First-principles data

r2SCAN gives Ca$_4$Mg$_2$Te$_5$S [C2/m, no. 12] (remark: doubtful: the cell and its end members may not have kept one structure) a ΔE$_{mix}$ vs. Immm Ca$_2$MgS$_3$ and Immm Ca$_2$MgTe$_3$ of 31.33 meV/atom.